With r2SCAN+rVV10, we obtain for a free-standing Hf0.5Zr0.5O2 slab (parent phase: tetragonal P42/nmc, orientation: (101), cation layers: 5) (orientation given in the axes of a 3.6 × 3.6 × 5.2 Å cell, Hf planes alternating with Zr planes, 4 HF per surface, in-plane cell area 45 Å²) (remark: not checked against measurements; it may have no barrier to the lower form; sensitive to the arrangement of H; only metastable) a mean bond length of F bound to 3 cations (at the face with the lower vacuum level) of 2.32 Å and a mean Bader charge of F bound to 3 cations (at the face with the lower vacuum level) of -0.78 e.